Calculated properties

At the DFT-r2SCAN level, an In atom (neighbours O at 2.06, 2.14, 2.14, 2.17 and 2.26 Å; nearest metal Zn at 3.20 Å; 5.04 Å from the defect) at an O vacancy (charge +1; the missing O was bonded to 1 In, 1 Ga and 1 Zn; nearest metals In at 1.7 Å, Zn at 1.9 Å, Ga at 2.7 Å, Zn at 2.9 Å and Zn at 3.6 Å) in low-density a-InGaZnO4 model with ρ = 4.75 g·cm⁻³ (remark: not checked against measurements; a learned potential made the glass; this method's Ga and In couplings were 30 to 70% too small in two measured radicals; the isotropic part lacks core polarization; this form is never the stable one in HSE06) shows a ¹¹⁵In isotropic hyperfine coupling constant of 158 MHz, a smallest-magnitude eigenvalue of the In-115 hyperfine matrix of 155 MHz, an intermediate-magnitude principal value of the ¹¹⁵In hyperfine tensor of 156 MHz and a principal ¹¹⁵In hyperfine coupling constant of greatest magnitude of 164 MHz.